Computed values

With optB88-vdW, we obtain for InTiGePSe6 [#146] a volume of 25.8 Å³/atom.
Calculations on Zn2HfTiN4 [Pmn21] with HSE yield a volume of 12.7 Å³/atom.
With HSE, we obtain for the barium copper oxide BaCu2O4 [#128] a volume of 15.8 Å³/atom.
Calculations on intermetallic Li4CoGa2 [#166] (non-spin-polarized) with r²SCAN yield a volume of 13.9 Å³/atom.
Calculations on the calcium thulium magnesium sulfide CaTm5MgS8 [#71] with r²SCAN yield a volume of 21.2 Å³/atom.
Calculations on the mercury cadmium tin sulfide HgCdSnS4 [#74] with r2SCAN+rVV10 yield a volume of 23.2 Å³/atom.
Calculations on intermetallic Ni3ZnGa2 [#164] with r²SCAN yield a volume of 11.8 Å³/atom.
Calculations on PdO2 [Pbcn] with r2SCAN+rVV10 yield a volume of 10.3 Å³/atom.
Calculations on Ag2PdO3 [C2/m] with r²SCAN yield a volume of 13.1 Å³/atom.
Calculations on the cesium aluminum silicide Cs3Al3Si20 [#223] with r²SCAN yield a volume of 22.3 Å³/atom.
Calculations on the yttrium gallium selenide Y5GaSe4 [#87] with r2SCAN+rVV10 yield a volume of 24.2 Å³/atom.
With r2SCAN+rVV10, we obtain for K2MgZnH2F4 [#139] a volume of 12.8 Å³/atom.
Calculations on the titanium vanadium carbide Ti4VC4 [#12] with r²SCAN yield a volume of 10.9 Å³/atom.
With r2SCANh, we obtain for TaO(AsO4) [#5] a volume of 12.3 Å³/atom.
Calculations on intermetallic LiNb3 [#67] with GGA-PBEsol yield a volume of 17.7 Å³/atom.
Calculations on intermetallic Ni2GaAl2 [#164] with r²SCAN yield a volume of 13.6 Å³/atom.